Computed values

Formula & Symmetry & System & Theory & Remark & Result \\
\hline
BeCdTe2 & No. 122 & interstitial Cd (Cd_i) & r2SCAN+rVV10 with HSE06 band edges & - & emission bandwidth at room temperature for hole capture by a center of charge 0 0.26 eV \\
I4O12Sn & No. 2 & Cr on the Sn site (CrSn) & r2SCAN+rVV10 with HSE06 band edges & - & number of unpaired electrons in the -4 charge state 0.00 \\
CdTe2Zn & No. 8 & Te antisite on the Zn site (TeZn), Wyckoff site 2a, (x, y, z) = (0.75, 0, 0.42), atomic chemical potentials minimizing the defect formation energy & r2SCAN+rVV10 with HSE06 band edges & - & energy of defect formation with the Fermi level at the gap centre 1.27 eV \\
MgO & Fm-3m & B on Mg's site next to a vacancy of Mg & PBE0 & - & binding energy (> 0 is attractive) for B_Mg⁺ + V_Mg⁺ ⇌ (B_Mg–V_Mg)²⁺ 0.74 eV; binding energy (> 0 is attractive) for B_Mg⁺ + V_Mg⁰ ⇌ (B_Mg–V_Mg)⁺ 1.04 eV; binding energy (> 0 is attractive) for B_Mg⁺ + V_Mg⁻ ⇌ (B_Mg–V_Mg)⁰ 1.46 eV; binding energy (> 0 is attractive) for B_Mg⁺ + V_Mg²⁻ ⇌ (B_Mg–V_Mg)⁻ 1.87 eV \\
AlAuLu & No. 189 & Au vacancy migration, path: the easiest & r2SCAN on a learned potential's paths & - & migration barrier Em 2.85 eV \\
LaNi4Si & Cmmm & (010) surface, ending in half a plane of LaSi over Ni & DFT (r2SCAN) & - & E_vac − EF 3.1 eV \\
B19 MoRh & No. 51 & neutral Mo-site vacancy (VMo), in the molybdenum-rich limit & DFT (r2SCAN) & - & formation energy of the unrelaxed defect 2.88 eV; net moment change 0.0 Bohr magnetons \\
S3Sr & No. 113 & neutral S-site vacancy (VS), 2c site (0, 0.5, 0.19), under S-rich conditions & DFT (r2SCAN) & - & ΔEf 0.7 eV \\
Ca3S2Se & No. 164 & F on the Se site (FSe) & r2SCAN with HSE06 band edges & - & trap level Et − Ev (+/0) 3.06 eV; trap depth Ec − Et (+/0) 0.05 eV \\
Bi4O11V2 & No. 2 & O-site vacancy (v_O), Wyckoff position 2i (0.44, 0.81, 0.14) & r2SCAN with HSE06 band edges & further charges may be stable & zero-phonon line for hole capture in charge state +1 2.22 eV; dFC (hole capture, initial charge state +1) 0.62 eV; mean energy of the phonons coupled to hole capture by a centre of charge +1 84 meV; lower bound on the HR factor for hole capture at charge +1 7.3; classical energy barrier for hole capture by multiphonon emission at charge +1 1.04 eV; PL band maximum ħω_max for radiative capture of a VBM hole in charge state +1 1.60 eV \\
Mg2Au3Zn & P4/mmm & (100) surface, ending in Mg2Zn over 3 Au and, on the other side, ending in 3 Au over Mg2Zn & DFT (r2SCAN) & - & average surface energy 1.24 J/m2; average tensile surface stress (τ11 + τ22)/2 0.9 N/m \\
eta-carbide CCo2Mo4(111) surface & - & terminated by 3 Co over 3 Mo & DFT (r2SCAN) & - & E_vac − EF 4.5 eV \\
CdTe & - & Ca migration by the interstitial mechanism, zinc-blende, charge +2 & DFT (r2SCAN) & this method missed its lab check & E_mig for diffusion in three dimensions 1.09 eV \\
MgMo3S4 & No. 2 & O on the S site (OS), 2i site at (0.4, 0.21, 0.14), under the growth conditions most favorable for the defect & r2SCAN with HSE06 band edges & - & energy of defect formation with the Fermi level at the gap centre 1.20 eV \\
Ge4SSe3(-112) surface & No. 2 & terminated by 2 Se over Se & r2SCAN+rVV10 & - & change in distance of the outermost Se atoms from the slab midplane on relaxation 0.07 Å \\
Tb4N2Se3 & C2/m & (31-2) surface, ending in N over Tb4Se3 & DFT (r2SCAN) & - & surface formation energy 0.7 J/m2 \\
orthorhombic La2O7Ti2(100) surface & No. 36 & terminated by La2O7Ti2 over La2O7Ti2 & DFT (r2SCAN) & - & change in distance of the outermost La atoms from the slab midplane on relaxation -0.14 Å; change in distance of the outermost Ti atoms from the slab midplane on relaxation -0.17 Å \\
C12H12Br3N2Sb & P-1 & (001) surface, ending in Br over 2 H, from the bulk band edges & r2SCAN+rVV10 & - & E_vac − E_VBM 5.7 eV \\
rhombohedral perovskite CrLaO3(10-14) surface & - & terminated by O over LaCrO & r2SCAN+U & - & atom-projected moment m of the Cr atoms closest to the surface 2.27 Bohr magnetons \\
Cu2BeSiSe4 & I-42m & (102) surface, ending in Cu2BeSiSe4 over Cu2BeSiSe4 & DFT (r2SCAN) & - & empty surface state depth below EC 0.82 eV; isotropic surface stress f (tensile positive) 0.8 N/m \\
Na2PtSe2 & No. 36 & Pt-site vacancy (VPt), in the growth environment that most promotes this defect & r2SCAN with HSE06 band edges & further charges may be stable & E_f(q = +2, EF = E_VBM) 1.71 eV; E_f(q = 0, EF = E_VBM) 1.60 eV; E_f(q = -1, EF = E_VBM) 1.96 eV; E_f(q = -2, EF = E_VBM) 2.78 eV \\
AsGaInP(10-11) surface & No. 160 & terminated by As over Ga and, on the other side, terminated by In over P & r2SCAN+rVV10 & - & average surface energy 0.89 J/m2; average tensile surface stress (τ11 + τ22)/2 1.0 N/m \\
NaDySe2 & R-3m & interstitial H, in the growth that favours it most & r2SCAN+rVV10 with HSE06 band edges & - & E_f(q = +1, EF = E_VBM) 0.71 eV; E_f(q = -1, EF = E_VBM) 3.53 eV \\
AsInS4 & No. 82 & H interstitial defect (H_i), in the growth environment that most promotes this defect & r2SCAN+rVV10 with HSE06 band edges & further charges may be stable & energy of defect formation with the Fermi level at the gap centre 0.96 eV \\